Simulation summary

With one-shot HSE06 on r2SCAN+rVV10 orbitals and geometries, we obtain for an unsupported (111) nanosheet comprising 5 cationic layers of orthorhombic Pbcn-HfO2 (Miller indices referred to a 4.9 × 5.7 × 5.2 Å cell, 1 HF adsorbed per 48 Å² surface cell on each side) (remark: not checked against measurements) a surface formation energy (mean of both faces, relative to the crystal and free HF at 0 K) of 0.55 J/m^2, an E_rel w.r.t. monoclinic P21/c bulk and HF(g) at 0 K of 230.2 meV per cation, a parent bulk phase energy with the monoclinic (P21/c) bulk set to zero of 65.4 meV per cation and an E_ads per HF on the clean slab (negative if exothermic) of -2.421 eV. With r2SCAN+rVV10, we obtain for a freestanding (100)-oriented tetragonal ZrO2 (P42/nmc) thin film with a thickness of 10 cation layers (indices based on a 3.6 × 3.6 × 5.2 Å unit cell, bare surfaces) (remark: not checked against measurements; it may have no barrier to the lower form; only metastable) a surface formation energy (mean of both faces) of 1.86 J/m^2, a relative energy with the bulk monoclinic (P21/c) phase set to zero of 494.6 meV per cation, an energy relative to the most stable structure found for this film of 55 meV per cation and an absolute vacuum-level difference between the two surfaces of 0.00 eV.